DFT results

- a-InGaZnO$_4$ (cooling rate 270 K/ps), O atom (bonded to 2 In, 1 Ga and 1 Zn; to 2 In and 1 Ga without the defect; 3.73 Å from the defect) at an O vacancy with one H 4.0 Å away (charge +1; as H on metal; the missing O was bonded to 1 In and 2 Zn; the metals nearest to the vacant site are Zn at 1.8 Å, In at 2.2 Å, Zn at 2.3 Å, In at 2.8 Å and Ga at 3.1 Å): DFT (r2SCAN) (remark: not checked against measurements; a learned potential made the glass; includes a lasting rearrangement of the glass; without the cell's charged background, about 0.2 eV higher per unit of positive charge; with the core hole its sign may differ) initial-state O 1s core-level shift (CLS) from the mean O binding energy in the defect-free film -0.06 eV, initial-state contribution to the O 1s binding energy shift, referenced to the same atom with no defect present 0.14 eV
- amorphous phase of In-Ga-Zn-O with 4:1:1 cation stoichiometry, O atom (bonded to 2 In, 1 Ga and 1 Zn; 3.35 Å from the defect) at two interstitial H from a split H2 (charge 0; as one H on metal and a hydroxyl; the metals nearest to either H are In at 1.8 Å, In at 2.6 Å, In at 2.6 Å, In at 2.6 Å and In at 2.7 Å): DFT (r2SCAN) (remark: not checked against measurements; a learned potential made the glass; with the core hole its sign may differ) initial-state O 1s core-level shift (CLS) from the mean O binding energy in the defect-free film 0.07 eV, initial-state contribution to the O 1s binding energy shift, referenced to the same atom with no defect present -0.13 eV
- amorphous In-Zn oxide (In:Zn = 5:1), O atom (bonded to 3 In; 3.81 Å from the defect) at two interstitial H from a split H2 (charge 0; as one H on metal and a hydroxyl; the metals nearest to either H are In at 1.8 Å, Zn at 2.3 Å, Zn at 2.4 Å, In at 2.8 Å and In at 2.8 Å): DFT (r2SCAN) (remark: not checked against measurements; a learned potential made the glass; with the core hole its sign may differ) initial-state O 1s core-level shift (CLS) from the mean O binding energy in the defect-free film -0.48 eV, initial-state contribution to the O 1s binding energy shift, referenced to the same atom with no defect present -0.09 eV
- amorphous phase of In-Ga-Zn-O with 1:4:1 cation stoichiometry, O atom (of a hydroxyl; neighbours Ga at 1.92 Å (which has 5 O), Zn at 2.17 Å (5 O), Zn at 2.31 Å (5 O); H at 0.984 Å; 0.98 Å from the defect) at interstitial H (charge -1; as a hydroxyl; nearest metals Ga at 2.5 Å, Zn at 2.5 Å, Ga at 2.5 Å, Ga at 2.5 Å and Ga at 2.7 Å): DFT (r2SCAN) (remark: not checked against measurements; a learned potential made the glass; metals trap two of the electrons, and in HSE06 such forms are almost never as stable as charge +1; includes a lasting rearrangement of the glass; without the cell's charged background, about 0.2 eV higher per unit of positive charge; with the core hole its sign may differ) initial-state O 1s core-level shift (CLS) from the mean O binding energy in the defect-free film -0.09 eV, initial-state contribution to the O 1s binding energy shift, referenced to the same atom with no defect present 0.56 eV
- amorphous phase of In-Ga-Zn-O with 2:1:3 cation stoichiometry, O atom (bonded to 1 In, 1 Ga and 1 Zn; 2.81 Å from the defect) at interstitial H (charge +1; as a hydroxyl; nearest metals In at 2.7 Å, In at 2.8 Å, Zn at 2.8 Å, Zn at 2.8 Å and Ga at 3.1 Å): DFT (r2SCAN) (remark: not checked against measurements; a learned potential made the glass; includes a lasting rearrangement of the glass; without the cell's charged background, about 0.2 eV higher per unit of positive charge; with the core hole its sign may differ) initial-state O 1s core-level shift (CLS) from the mean O binding energy in the defect-free film -0.05 eV, initial-state contribution to the O 1s binding energy shift, referenced to the same atom with no defect present 0.00 eV
- amorphous oxide of In and Zn in the atomic ratio 2:1, O atom (bonded to 3 In and 1 Zn; 2.68 Å from the defect) at an O vacancy (charge +2; the missing O was bonded to 4 In; nearest metals In at 2.4 Å, In at 2.5 Å, In at 2.5 Å, In at 2.7 Å and Zn at 3.5 Å): DFT (r2SCAN) (remark: not checked against measurements; a learned potential made the glass; without the cell's charged background, about 0.2 eV higher per unit of positive charge; with the core hole its sign may differ) initial-state O 1s core-level shift (CLS) from the mean O binding energy in the defect-free film 0.56 eV, initial-state contribution to the O 1s binding energy shift, referenced to the same atom with no defect present 0.35 eV
- amorphous oxide of In and Ga in the atomic ratio 1:2, O atom (neighbours Ga at 1.86 Å (which has 4 O), Ga at 1.90 Å (5 O), In at 2.07 Å (5 O); 3.8 Å from the defect) at an O vacancy (charge 0; the missing O was bonded to 1 In and 2 Ga; nearest metals Ga at 1.7 Å, In at 1.8 Å, Ga at 2.4 Å, Ga at 3.4 Å and Ga at 3.4 Å): DFT (r2SCAN) (remark: not checked against measurements; a learned potential made the glass; it may ionize in a larger cell; with the core hole its sign may differ) initial-state O 1s core-level shift (CLS) from the mean O binding energy in the defect-free film 0.27 eV, initial-state contribution to the O 1s binding energy shift, referenced to the same atom with no defect present 0.41 eV
- amorphous phase of In-Ga-Zn-O with 4:2:3 cation stoichiometry, O atom (bonded to 1 In and 3 Zn; 3.09 Å from the defect) at interstitial H (charge -1; as H on metal; nearest metals Zn at 1.6 Å, In at 2.0 Å, Zn at 2.7 Å, Zn at 2.8 Å and Zn at 3.1 Å): DFT (r2SCAN) (remark: not checked against measurements; a learned potential made the glass; usually not the lowest form at this charge; includes a lasting rearrangement of the glass; without the cell's charged background, about 0.2 eV higher per unit of positive charge; with the core hole its sign may differ) initial-state O 1s core-level shift (CLS) from the mean O binding energy in the defect-free film 0.35 eV, initial-state contribution to the O 1s binding energy shift, referenced to the same atom with no defect present -0.11 eV
- amorphous In-Ga-Zn oxide (In:Ga:Zn = 1:1:4), O atom (bonded to 1 In, 2 Ga and 1 Zn; 3.19 Å from the defect) at interstitial H (charge -1; as H on metal; nearest metals Zn at 1.9 Å, In at 1.9 Å, Zn at 2.2 Å, Zn at 2.5 Å and Zn at 3.2 Å): DFT (r2SCAN) (remark: not checked against measurements; a learned potential made the glass; usually not the lowest form at this charge; includes a lasting rearrangement of the glass; without the cell's charged background, about 0.2 eV higher per unit of positive charge; with the core hole its sign may differ) initial-state O 1s core-level shift (CLS) from the mean O binding energy in the defect-free film 0.35 eV, initial-state contribution to the O 1s binding energy shift, referenced to the same atom with no defect present 0.09 eV
- amorphous phase of In-Ga-Zn-O with 1:1:2 cation stoichiometry, O atom (neighbours Zn at 1.97 Å (which has 4 O), Zn at 2.03 Å (4 O), In at 2.08 Å (5 O), In at 2.15 Å (5 O)), defect-free, melt-quenched sample 8: DFT (r2SCAN) (remark: not checked against measurements; a learned potential made the glass) initial-state O 1s core-level shift (CLS) from the mean O binding energy in the defect-free film 0.00 eV
- amorphous In-Ga oxide (In:Ga = 2:1), O atom (bonded to 3 In and 1 Ga; 3.90 Å from the defect) at interstitial H (charge -1; as H on metal; nearest metals In at 1.8 Å, In at 2.0 Å, In at 3.0 Å, In at 3.4 Å and Ga at 3.5 Å): DFT (r2SCAN) (remark: not checked against measurements; a learned potential made the glass; usually not the lowest form at this charge; includes a lasting rearrangement of the glass; without the cell's charged background, about 0.2 eV higher per unit of positive charge; with the core hole its sign may differ) initial-state O 1s core-level shift (CLS) from the mean O binding energy in the defect-free film 0.45 eV, initial-state contribution to the O 1s binding energy shift, referenced to the same atom with no defect present 0.04 eV
- amorphous oxide of Ga and Zn in the atomic ratio 1:2, O atom (bonded to 1 Ga and 2 Zn; 2.90 Å from the defect) at interstitial H (charge -1; as H on metal; nearest metals Ga at 1.6 Å, Zn at 2.9 Å, Zn at 3.1 Å, Ga at 3.2 Å and Zn at 3.4 Å): DFT (r2SCAN) (remark: not checked against measurements; a learned potential made the glass; usually not the lowest form at this charge; without the cell's charged background, about 0.2 eV higher per unit of positive charge; with the core hole its sign may differ) initial-state O 1s core-level shift (CLS) from the mean O binding energy in the defect-free film -0.74 eV, initial-state contribution to the O 1s binding energy shift, referenced to the same atom with no defect present -0.36 eV